Simulation summary

Rb₄CoO₂F₃ (space group P2₁, #4)
functional: r2SCAN
largest atomic magnetic moment: 2.50 μ_B
μ0M: 0.00 T
magnetic energy difference ΔE = E_other − EFM (lowest-energy other order): -197 meV per magnetic atom

Ba2LaNiO5 (space group Ima2)
functional: r2SCAN
largest atomic magnetic moment: 1.80 μ_B
μ0M: 0.00 T
magnetic energy difference ΔE = E_other − EFM (lowest-energy other order): -4 meV per magnetic atom

LaBiMn2O6 (space group C2)
functional: r2SCAN
largest atomic magnetic moment: 3.71 μ_B
μ0M: 0.77 T
absolute DOS spin polarization at EF: 100 %
magnetic energy difference ΔE = E_other − EFM (lowest-energy other order): 58 meV per magnetic atom

Rb₂NaMoF₆ (space group Fm3̄m, #225)
functional: PBEsol
largest atomic magnetic moment: 1.63 μ_B
μ0M: 0.00 T
magnetic energy difference ΔE = E_other − EFM (lowest-energy other order): -1 meV per magnetic atom